At the vdW-DF-cx level, hexagonal NbTa₄N₅ (space group P-6m2) shows a calculated band gap E_g of 0.00 eV.
Measurements on unstrained ZrSi (B27, Pnma) find a band gap of 0 eV (metallic, no gap). According to HSE, β-zirconium monosilicide (+1% (010) biaxial strain) has a calculated band gap E_g of 0.00 eV.
At the TASK level, tetragonal Cd₃Mg₂Se₅ (space group I-4m2) shows a calculated band gap E_g of 2.85 eV.
According to HSE, tetragonal HgNa₂SiS₄ (space group I-42m) has a calculated band gap E_g of 2.31 eV.
At the ωB97X level, triclinic Ge₃Se₂S (space group P-1) shows a calculated band gap E_g of 3.47 eV.
At the HISS+SOC level, orthorhombic CdBePo₂ (space group Pmn2₁) shows a calculated band gap E_g of 0.37 eV.
At the LDA level, K2NiF4-type Rb2MgF4 (space group I4/mmm) (+3% uniaxial strain along [100]) shows a calculated band gap E_g of 6.49 eV.
According to HSE, Fr2TlInBr6 (space group Fm-3m) has a calculated band gap E_g of 2.65 eV.
At the HSE level, tetragonal CuAgBa₂Te₂F₂ (space group P-4m2) (at 4 GPa) shows a calculated band gap E_g of 2.26 eV.
According to r²SCAN, orthorhombic Ga₃NP₂ (space group Pmm2) has a calculated band gap E_g of 0.00 eV.
At the HISS level, hexagonal In₃Ir₂Sc₃ (space group P-62m) (lattice parameters set to Ti₃Ir₂In₃ values) shows a calculated band gap E_g of 0.00 eV.
According to rVV10, triclinic AlLuBr₂Cl₄ (space group P1) has a calculated band gap E_g of 3.80 eV.
At the HSE level, LiAlI4 (space group I-4) shows a calculated band gap E_g of 4.71 eV.
According to r²SCAN, rhombohedral Rh₂Ba₂Si (space group R-3m) has a calculated band gap E_g of 0.00 eV.
According to HISS, tetragonal PbCdBe₂Se₄ (space group I-4) has a calculated band gap E_g of 1.48 eV.
According to HSE, trigonal Ti₂N (dititanium nitride) (space group P-3m1) has a calculated band gap E_g of 0.00 eV.